RPBE predicts that zinc diffusion in bulk face-centered cubic rhodium (remark: the same calculation in r2SCAN missed its lab check) has an energy barrier for migration of the pair formed by Zn on a Rh site and a Rh vacancy of 1.59 eV.